We ran DFT (LDA) on hexagonal Y-Ga compound YGa2 (space group #191) (+1.5% uniaxial deformation along [0001]) and found that its electronic DOS in a window of about ±0.2 eV centered on the Fermi energy is 0.409 states/eV per atom, its average vF is 6.407 10⁵ m/s, its E_strain is 0.648 meV/atom and its uniaxial stress (+ tensile, − compressive) is 1.140 GPa. We ran PBE+U on tetragonal MnHgF4 (manganese mercury fluoride) (space group #140) and found that its largest local spin magnetic moment μ_spin is 4.690 μ_B. We ran DFT-PBEsol on Ga6Al2P7As (space group P3m1) (+1.5% biaxial strain in the (0001) plane) and found that its calculated band gap Eg is 1.0 eV. We ran DFT-PBEsol on trigonal Pb5SiC2 (space group #156) and found that its a-axis length is 3.328 Å, its cell parameter along the c axis is 18.88 Å, its crystallographic density Dx is 9.980 g/cm³, its average nearest-neighbor distance ⟨dNN⟩ is 2.490 Å, its distance from carbon to the closest atom in its first coordination shell is 1.436 Å and its d_max from C to its first coordination shell is 1.436 Å. We ran DFT-r2SCAN on trigonal Pd2Cu2InSnBi2 (space group #156) ([1-100]–[0001] shear strain: +3.38%) and found that its electronic DOS in a window of about ±0.2 eV centered on the Fermi energy is 0.342 states/eV per atom, its E_strain is 3.477 meV/atom and its tangential stress is 1.606 GPa. We ran DFT-PBEsol on tetragonal Sn2HfRuO6 (tin hafnium ruthenium oxide) (space group #87) and found that its mean atomic volume is 13 Å3/atom. When Pb2Sn2S2TeSe (space group Pmm2) is calculated with DFT-PBE, the formation energy from the elements is -0.4 eV/atom. When Ti4VCrC4 (space group C2/m) (-3.6% biaxial strain in the (001) plane) is calculated with DFT (LDA), the d_max from C to its first coordination shell is 2.032 Å and the strain perpendicular to the (001) plane is 1.884 %. When monoclinic MgNiTe4 (magnesium nickel telluride) (space group #14) is calculated with DFT (LDA) (remark: doubtful: it includes the strain energy of another functional's geometry), the formation energy from the elements is -0.3 eV/atom. We ran DFT-PBEsol on CrTiCN (space group P4/mmm) and found that its second-order elastic constant C12 is 225.0 GPa, its second-order elastic constant C13 is 108.2 GPa, its second-order elastic constant C33 is 532.8 GPa, its second-order elastic constant C44 is 155.6 GPa, its largest local spin magnetic moment μ_spin is 1.123 μ_B and its νH is 0.226. We ran DFT-PBE on monoclinic Na4ZrCO6 (space group #5) (ε_biax = +3% in the (010) plane) and found that its conduction-band effective mass is 0.59 mₑ. When monoclinic AgZn2GaO4 (silver zinc gallium oxide) (space group #10) (at 2 gigapascals) is calculated with DFT-PBEsol, the conduction-band effective mass is 0.42 mₑ. We ran DFT (LDA) on hexagonal CsMgCl3 (space group P63/mmc) (+1.5% uniaxial strain along [0001], other dimensions held) and found that its hole conductivity effective mass (directional harmonic mean) is 1.558 mₑ, its E_strain is 1.070 meV/atom and its uniaxial stress (+ tensile, − compressive) is 0.872 GPa. We ran WC on monoclinic Pt4GeSi3 (space group #6) (remark: doubtful: it includes the strain energy of another functional's geometry) and found that its formation energy from the elements is -0.6 eV/atom. When trigonal TaSi5C6 (space group #156) (ε_biax = -2.4% in the (11-20) plane) is calculated with DFT-r2SCAN, the calculated band gap Eg is 0.0 eV. When orthorhombic TaSb2VO10 (space group #38) is calculated with CHGNet 0.3.0 (machine-learned potential), the mean atomic volume is 17 Å3/atom.